Calculated properties

[PBEsol] KAg3Te2 (potassium silver telluride) (C2/m), (1 1 0) surface plane, 13.0 Å slab: surface formation energy = 0.31 J/m2
[PBEsol] TiMoAl2 intermetallic (Imm2), (0 1 0) surface plane, 12.6 Å slab: surface formation energy = 2.01 J/m2
[HSE06] SrSn2Te3 (strontium tin telluride) (Pmc2_1), (1 1 0) surface plane, 8.0 Å slab: surface formation energy = 0.26 J/m2
[PBEsol] VPd3 intermetallic (P6_3/mmc), (0001) surface plane, 4.4 Å slab: surface formation energy = 1.83 J/m2
[r2SCAN] A-type O3Y2(10-11) surface (P-3m1), 16.6 Å slab: surface formation energy = 2.07 J/m2 [experimental value: O3Y2 (cubic, Ia-3): mean surface energy 1.66 J/m² (surface enthalpy)]
[vdW-DF3-opt2] GeLa4P2(0 1 0) surface (Cmcm), 13.7 Å slab (remark: doubtful: it includes the strain energy of another functional's geometry): surface formation energy = 1.27 J/m2
[MEAM (force field)] TiAl3N4 (I4/mmm), (100) surface, 10.3 Å film: surface formation energy = 1.56 J/m2
[rev-vdW-DF2] CN2Nb6(10-10) surface (P-31m), 13.8 Å slab (remark: doubtful: it includes the strain energy of another functional's geometry): surface formation energy = 3.00 J/m2
[PET-OMAD-S (machine-learned potential)] Ti2TaMo3 intermetallic (P4mm), (1 1 0) surface plane, 8.9 Å slab: surface formation energy = 2.43 J/m2
[HSE06] Ca6Pt5Ag intermetallic (Cmmm), (0 1 0) surface plane, 14.6 Å slab (remark: doubtful: it includes the strain energy of another functional's geometry): surface formation energy = 0.74 J/m2
[MACE-MPA-0 (machine-learned potential)] Sr2CoTcO6 (I4/m), (100) surface, 5.5 Å film (remark: not the ground state): surface formation energy = 0.77 J/m2
[r2SCAN] InGaSb2 (Pmc21), (110) surface, 11.6 Å film (remark: doubtful: the k-mesh, or the interpolation on it, may be too coarse): surface formation energy = 0.43 J/m2